With GGA-PBEsol, we obtain for a substitutional Bi atom in Si (1 in 54) an energy of substitution of 1.5 eV.

With GFN1-xTB (tight binding), we obtain for neutral antisite Si on the Ge sublattice (next to 4 Ge) in Si3Ge5 [#215] (32-atom cell) a calculated widest DOS gap near the Fermi level EF of 0.412 eV and a calculated ε(lowest unoccupied) − ε(highest occupied) of 0.412 eV.